Within PBEsol on r2SCAN+rVV10 geometries, a shorted capacitor of wurtzite Al0.67Sc0.33N (0001) between Ti-ended TiN(111) electrodes (8 cation planes thick, ordered alloy with zigzag chains of the rarer cation, rock-salt TiN strained to fit the film, abrupt single-domain model, polarized from bottom to top, with one added N atom in the layer of cation plane 7 from the bottom, one per 55 Å², neutral cell) (remark: not checked against measurements; the electrode is strained by up to 5.6%; the defect may be spread over several sites) is found to have a raw formation energy of an added N atom with respect to N₂ at 0 K of 1.97 eV.